DFT results

compound	case	theory	remark	E_rel of the parent crystal (reference: bulk monoclinic P21/c) [meV per cation]
a free-standing (100) film of 10 cation layers cut from tetragonal (P42/nmc) ZrO2	indexed on a 3.6 × 3.6 × 5.2 Å cell, bare	PBEsol on r2SCAN+rVV10 geometries	not checked against measurements	78.7
substrate-free HfO2 film with a thickness of 8 cation layers, cut parallel to the (011) plane of the polar Pca21 crystal	polar axis ∥ c, surface O-to-Cl exchange (2 Cl per O) at a coverage of 1 exchanged O per 37 Å² on each face	r2SCAN on r2SCAN+rVV10 geometries	not checked against measurements	61.7
isolated slab with 6 metal-atom layers built from bulk P42/nmc Hf0.5Zr0.5O2 in the (001) orientation	indexed on a 3.6 × 3.6 × 5.2 Å cell, Hf and Zr in alternate planes, with 1 × (3 O replaced by 2 N) on each face per 26 Å² cell	r2SCAN+rVV10	not checked against measurements	94.5